Calculated properties

formula	case	method	perpendicular kinetic energy E$_{⊥}$ of Br at 16.5 fs [eV]	perpendicular kinetic energy E$_{⊥}$ of Br at 35.34 fs [eV]	perpendicular kinetic energy E$_{⊥}$ of Br at 53.53 fs [eV]	perpendicular kinetic energy E$_{⊥}$ of Br at 79.4 fs [eV]	perpendicular kinetic energy E$_{⊥}$ of Br at 110.61 fs [eV]	perpendicular kinetic energy E$_{⊥}$ of Br at 140.23 fs [eV]
pristine Mo(110) after an uptake of 3.6 Br atoms nm⁻²	recoil ejection of Br from the surface, kick along the outward normal to the Br atom, which has 3 Br-Mo bonds to the surface and is outermost, 0.84 nm² cell at 0 K, one trajectory after a recoil of 4.458 eV	r2SCAN molecular dynamics	3.84	2.85	2.12	1.44	1.02	0.81